First-principles data

HSE06-D3(BJ)//r2SCAN+rVV10 predicts that the etch step (*O)SiF3 + FNO(g) → *ONO + SiF4(g) (FNO breaking the last Si-O back bond; once the site has reacted with 1 HF) on α-quartz SiO2(0001) with 9.7 × 10¹⁴ F atoms/cm² (in-plane cell area of 1.44 nm²) (remark: r2SCAN+rVV10 missed its lab check on barriers; a lower path may exist) has an activation barrier (from the adsorbed state) of 1.22 eV, a transition-state energy (relative to the separated reactants) of 1.07 eV, a reverse barrier (from the adsorbed products) of 1.32 eV and an overall barrier (largest rise from any state to a later one, desorption included) of 1.22 eV.
RPBE//r2SCAN+rVV10 gives the reaction SiH3CH3(g) → SiH3* + CH3* (dissociative adsorption; the two halves go to the two atoms of one dimer) at whichever two nearby dimer atoms give the lowest path (bare Si and bare Si) on clean Si(001)-2×1 (2.36 nm² cell) (remark: r2SCAN+rVV10 missed its lab check on barriers) an activation barrier (from the adsorbed state) of 1.31 eV, a transition-state energy (relative to the separated reactants) of 1.38 eV, a reverse barrier of 3.01 eV and an overall barrier (largest rise from any state to a later one) of 1.38 eV.
rev-vdW-DF2//r2SCAN+rVV10 gives the etch step (*N)2(*NH)SiF + HF(g) + H2O(g) → (*N)(*NH)SiF2 + *NH + H2O(g) (HF breaking the Si-N back bond (to *N), with H2O as the proton's relay) on NH2/NH-terminated a-Si3N4 (4.3 NH2 nm⁻², 4.3 NH nm⁻²) (1.16 nm² slab cell, reaction at the Si with starting bonds of 1.61 Å to F and 1.70, 1.78 and 1.82 Å to N, of which the 1.78 Å one is cleaved) (remark: r2SCAN+rVV10 missed its lab check on barriers; a lower path may exist; its edge-sharing tetrahedra may be unusually reactive; one patch of a glass that a learned potential made; one site of one small amorphous model; the surface is metastable, as it has a lower form) an activation barrier (from the adsorbed state) of 1.48 eV, a transition-state energy (relative to the separated reactants) of 0.15 eV and a reverse barrier (from the adsorbed products) of 1.67 eV.
r2SCAN+rVV10 predicts that the reaction GeH4(g) + H* → GeH3* + H2(g) (exchange with a surface group; the molecule's Ge atom gives one of its own H atoms to the leaving group, and takes the surface's) at a surface Ge atom next to Si on H/Si(001)-(2×1) (surface supercell of 2.36 nm²) (remark: not checked against measurements) has an activation barrier (from the adsorbed state) of 2.08 eV, a transition-state energy (relative to the separated reactants) of 1.89 eV, a reverse barrier (from the adsorbed products) of 2.33 eV and an overall barrier (largest rise from any state to a later one, desorption included) of 2.08 eV.